{"formula": "Ba1 Cl2 O8", "sg": "Fddd", "xc": "r2SCAN+rVV10", "density [g/cm3]": 3.75, "energy above the convex hull of competing phases [meV/atom]": 57, "crystal binding energy relative to isolated atoms [eV atom⁻¹]": 3.33, "experiment": "Ba1 Cl2 O8 (hexagonal): density = 3.681 g/cm³ (298 K)"}
{"formula": "B5 Os3 Y2", "sg": "C2", "xc": "r²SCAN", "density [g/cm3]": 9.74, "energy above the convex hull of competing phases [meV/atom]": 21, "crystal binding energy relative to isolated atoms [eV atom⁻¹]": 6.93, "density of states at the Fermi energy [per eV per atom]": 0.29}
{"formula": "Gd1 Pd1", "sg": "Cmcm", "xc": "r²SCAN", "density [g/cm3]": 9.58, "energy above the convex hull of competing phases [meV/atom]": -62, "crystal binding energy relative to isolated atoms [eV atom⁻¹]": 4.91, "density of states at the Fermi energy [per eV per atom]": 0.66}
{"formula": "O4 Rb2 W1", "sg": "C2/m", "xc": "r2SCAN+rVV10", "density [g/cm3]": 4.99, "energy above the convex hull of competing phases [meV/atom]": -100, "crystal binding energy relative to isolated atoms [eV atom⁻¹]": 5.43}
{"formula": "Ag1 Y2 Zn16", "sg": "R3m", "xc": "r²SCAN", "density [g/cm3]": 7.45, "energy above the convex hull of competing phases [meV/atom]": 0, "crystal binding energy relative to isolated atoms [eV atom⁻¹]": 2.10, "density of states at the Fermi energy [per eV per atom]": 0.27}
{"formula": "K2 O9 Si4", "sg": "P-1", "xc": "r²SCAN", "density [g/cm3]": 2.35, "energy above the convex hull of competing phases [meV/atom]": -4, "crystal binding energy relative to isolated atoms [eV atom⁻¹]": 5.92, "experiment": "K2 O9 Si4 (phase not stated): density = 2.335 g/cm³"}
{"formula": "Hf2 Nb1 Te2", "sg": "I4/mmm", "xc": "r2SCAN+D4", "density [g/cm3]": 9.61, "energy above the convex hull of competing phases [meV/atom]": -36, "density of states at the Fermi energy [per eV per atom]": 0.43}
{"formula": "In2 Mg3 S6", "sg": "C2/m", "xc": "GGA-PBEsol", "density [g/cm3]": 3.75, "energy above the convex hull of competing phases [meV/atom]": 56}
{"formula": "rock-salt CaO", "sg": "Fm-3m", "xc": "r2SCAN+U", "density [g/cm3]": 3.38, "energy above the convex hull of competing phases [meV/atom]": -965, "experiment": "density = 3.3 g/cm³ (cubic, 293 K)"}
{"formula": "SrSc2O2", "sg": "I4/mmm", "xc": "GGA-PBEsol", "density [g/cm3]": 3.04, "energy above the convex hull of competing phases [meV/atom]": 159, "density of states at the Fermi energy [per eV per atom]": 0.57}
{"formula": "Ga2 Mg1 N4 Si1", "sg": "I-42m", "xc": "r2SCAN+rVV10", "density [g/cm3]": 4.72, "energy above the convex hull of competing phases [meV/atom]": 28, "crystal binding energy relative to isolated atoms [eV atom⁻¹]": 5.01}
{"formula": "Sb1 Sn1 Ti1", "sg": "Fddd", "xc": "GGA-PBEsol", "density [g/cm3]": 7.55, "energy above the convex hull of competing phases [meV/atom]": -13, "density of states at the Fermi energy [per eV per atom]": 0.56}
{"formula": "Br9 Cr2 Cs3", "sg": "P6_3/mmc", "xc": "r²SCAN", "density [g/cm3]": 4.24, "energy above the convex hull of competing phases [meV/atom]": -62, "crystal binding energy relative to isolated atoms [eV atom⁻¹]": 3.06}
{"formula": "Ag13 Cd3", "sg": "Amm2", "xc": "r2SCAN+D4", "density [g/cm3]": 10.30, "energy above the convex hull of competing phases [meV/atom]": 6, "density of states at the Fermi energy [per eV per atom]": 0.28}
{"formula": "CaBeSe2", "sg": "Fdd2", "xc": "r²SCAN", "density [g/cm3]": 3.87, "energy above the convex hull of competing phases [meV/atom]": 162, "crystal binding energy relative to isolated atoms [eV atom⁻¹]": 4.20}
{"formula": "double perovskite LiPr2OsO6", "xc": "r²SCAN", "density [g/cm3]": 7.76, "energy above the convex hull of competing phases [meV/atom]": -47}
{"formula": "α-BaZn2As2", "sg": "Pnma", "xc": "r2SCAN+rVV10", "density [g/cm3]": 6.09, "energy above the convex hull of competing phases [meV/atom]": -121, "crystal binding energy relative to isolated atoms [eV atom⁻¹]": 3.19}
{"formula": "La2Zr2O7", "sg": "C2/m", "xc": "r²SCAN", "density [g/cm3]": 4.74, "energy above the convex hull of competing phases [meV/atom]": 156, "crystal binding energy relative to isolated atoms [eV atom⁻¹]": 7.20, "experiment": "La2Zr2O7 (Fd-3m): density = 6.05 g/cm³"}
{"formula": "Te5 Zr1", "sg": "Cmcm", "xc": "rev-vdW-DF2", "density [g/cm3]": 6.03, "energy above the convex hull of competing phases [meV/atom]": -6, "density of states at the Fermi energy [per eV per atom]": 0.05, "experiment": "density = 6.102 g/cm³ (X-ray lattice constants)"}
{"formula": "As2 Si2 Zr5", "sg": "Cmce", "xc": "r²SCAN", "density [g/cm3]": 6.40, "energy above the convex hull of competing phases [meV/atom]": -31, "crystal binding energy relative to isolated atoms [eV atom⁻¹]": 5.97, "density of states at the Fermi energy [per eV per atom]": 0.31}
{"formula": "Ba3 S7 Zr2", "sg": "I4/mmm", "xc": "r²SCAN", "density [g/cm3]": 4.20, "energy above the convex hull of competing phases [meV/atom]": 7, "crystal binding energy relative to isolated atoms [eV atom⁻¹]": 5.37}
{"formula": "SC16 GaAs", "xc": "r²SCAN", "density [g/cm3]": 5.70, "energy above the convex hull of competing phases [meV/atom]": 164, "crystal binding energy relative to isolated atoms [eV atom⁻¹]": 3.14, "density of states at the Fermi energy [per eV per atom]": 0.00, "experiment": "GaAs (F-43m): cohesive energy = 3.26 eV per atom; GaAs (zincblende, F-43m): density = 5.317 g/cm³"}
{"formula": "Bi4 Fe5 La1 O15", "sg": "P1", "xc": "r2SCAN+U", "density [g/cm3]": 7.98, "energy above the convex hull of competing phases [meV/atom]": 9, "experiment": "Bi0.8La0.2FeO3 (alloy): density = 8.06 g/cm³ (ceramic, X-ray density, nominal composition, minor impurity phases present, X-ray diffraction)"}
{"formula": "Al1 S6 Y3", "sg": "Cmc2_1", "xc": "r2SCAN+rVV10", "density [g/cm3]": 3.57, "energy above the convex hull of competing phases [meV/atom]": -2, "crystal binding energy relative to isolated atoms [eV atom⁻¹]": 5.67}